First-principles data

Q: What does r²SCAN give for Y7Ag3 (space group P63mc, #186)?
A: The states at the Fermi level is 0.85 per eV per atom.

Task: estimate the r²SCAN result for 119Sn Mössbauer spectroscopy of MgSnP2O7 (space group P21/c, #14).
Answer: isomer shift against CaSnO3 or SnO2 (Sn) 3.80 mm/s, quadrupole splitting (Sn) 1.68 mm/s, field gradient Vzz (Sn) -20.1 ×10²¹ V/m² and field gradient's asymmetry (Sn) 0.27

Q: What does r2SCAN+rVV10 give for Sr8Bi5Te (space group I-4, #82)?
A: The electrons per atom (filled shells, Bi 6s) is 1.8, the band centre from the Fermi level (filled shells, Bi 6s) is -9.65 eV, the electrons per atom (filled shells, Bi 6p) is 4.8, the band centre from the Fermi level (filled shells, Bi 6p) is -1.02 eV, the electrons per atom (filled shells, Te 5s) is 1.9 and the band centre from the Fermi level (filled shells, Te 5s) is -10.89 eV.

Task: estimate the r²SCAN result for lanthanum dicarbide (space group C2/c, #15).
Answer: mean Bader charge (La) 1.83 e and mean Bader charge (C) -0.92 e

Task: estimate the r²SCAN result for Sn2B2O5 (space group P1, #1).
Answer: electron mass (at 17° from the normal to the ac plane) 0.84 m_e, electron mass (at 2° from the normal to the ab plane) 1.2 m_e and electron mass (at 14° from a) 3.1 m_e

Task: estimate the r2SCAN+U result for CsNpI4 (space group C2/c, #15).
Answer: net moment 0.7 μB per atom

Task: estimate the r2SCAN+rVV10 result for CaLa3As4 (space group Pm-3m).
Answer: interband ε2 (3 eV) 5.7 and interband ε2 (5 eV) 8.2

Task: estimate the r²SCAN result for BaNb4O5F (space group P4/mmm).
Answer: interband ε2 (3 eV) 7.4 and interband ε2 (5 eV) 4.8